DFT results

## Cd7GaP16 (space group P1)
r2SCANh results
density: 4.07 g/cm^3